SrAg2PdF6 (P21/c) by r2SCAN meta-GGA => Ag 4d electron count per atom (filled states) 9.9, centroid of the occupied Ag 4d PDOS (E_VBM = 0) -1.40 eV, Pd 4d electron count per atom (filled states) 8.4, centroid of the occupied Pd 4d PDOS (E_VBM = 0) -2.01 eV, F 2p electron count per atom (filled states) 5.7, centroid of the occupied F 2p PDOS (E_VBM = 0) -4.26 eV
NaUICl4 (C2/m, monoclinic) by r²SCAN+U => U 6d electron count per atom (filled states) 2.2, U 5f electron count per atom (filled states) 2.8, centroid of the occupied U 5f PDOS (E_VBM = 0) -0.76 eV, I 5p electron count per atom (filled states) 5.2, centroid of the occupied I 5p PDOS (E_VBM = 0) -1.21 eV, Cl 3p electron count per atom (filled states) 5.4
V2O3F (Amm2, orthorhombic) by r²SCAN+U => V 3d electron count per atom (filled states) 3.0, centroid of the occupied V 3d PDOS (E_VBM = 0) -3.05 eV, O 2p electron count per atom (filled states) 4.9, centroid of the occupied O 2p PDOS (E_VBM = 0) -4.25 eV, F 2p electron count per atom (filled states) 5.6, centroid of the occupied F 2p PDOS (E_VBM = 0) -6.04 eV
HfMnSb2 (P-3m1, trigonal) by r2SCAN meta-GGA => ε″ (interband, 3 eV) 14, ε″ (interband, 5 eV) 10
Hg2OsCl8 (C2/m, monoclinic) by r²SCAN+rVV10 => enthalpy of formation -0.72 eV per atom
KTl2NpCl8 (P2/m) by r²SCAN+rVV10 => average volume of potassium atoms by Bader partitioning 21.5 Å³, average volume of thallium atoms by Bader partitioning 28.7 Å³, average volume of neptunium atoms by Bader partitioning 18.3 Å³, average volume of chlorine atoms by Bader partitioning 34.5 Å³
CaY2In (P4/mmm, tetragonal) by r2SCAN meta-GGA => real part of the dielectric constant at a wavelength of 633 nm -6.3, dielectric loss factor ε″ at 633 nm wavelength 12
RbAg3Te2 (C2/m, monoclinic) by r²SCAN+rVV10 => effective mass of holes in the b direction 0.19 m_e, c-axis hole mass m_h,c 2.9 m_e, m_h* (⊥ bc plane) 3.6 m_e
alpha-N (Pa-3, cubic) by r²SCAN+SOC => SOC-induced valence-band spin splitting 0.00 meV, linear spin-splitting coefficient for holes 0.00 eV Å, spin-orbit split-off energy of the conduction band 0.008 eV, conduction-band spin splitting 0.00 meV, conduction-band spin-splitting constant α 0.00 eV Å
IrAsP (P2_1, monoclinic), recoil-free γ-ray resonance absorption by iridium-193 by r2SCAN meta-GGA => average Mössbauer isomer shift (IS) referenced to iridium metal 0.12 mm/s
CsFeNpS3 (Cmcm, orthorhombic) by r²SCAN+rVV10 => average volume per atom 26.9 Å³/atom
Ba2PtAu (Amm2, orthorhombic) by r2SCAN meta-GGA => ε″ (interband, 3 eV) 10, ε″ (interband, 5 eV) 5.2
YZrRh2 (P4/mmm) by r2SCAN meta-GGA => λ at the reflectance dip 460 nm, dip reflectance 37 %
YNi3Si2 (C2/m, monoclinic) by r2SCAN meta-GGA => average volume per atom 13.9 Å³/atom
orthorhombic Cu2GeSe3 (Imm2, orthorhombic) by HSE06+SOC => CBM effective mass 0.23 m_e
Mo4Cr (I4/m, tetragonal) by r2SCAN meta-GGA => elastic constant C11 401 GPa, elastic constant C12 161 GPa, elastic constant C13 114 GPa, elastic constant C33 444 GPa, elastic constant C44 96.2 GPa, elastic constant C66 137 GPa